| crystal | case | method | remark | formation energy (against SiH4(g) and H2(g)) [eV] |
|---|---|---|---|---|
| SiH<sub>3</sub>SiHSiH<sub>3</sub>(ads) on TaSi<sub>2</sub>(10-12) (Si-term., 7.9 CH<sub>3</sub>/nm² preadsorbed) | lateral cell area: 1.53 nm² | r2SCAN+rVV10//rev-vdW-DF2 | the same calculation in rev-vdW-DF2 missed its lab check on clean surfaces; the surface itself rearranges; the layer rearranges into a higher form than its reference, and a lower one may exist; an adsorbed state may be short-lived; the layer has a lower arrangement that the search missed | 0.02 |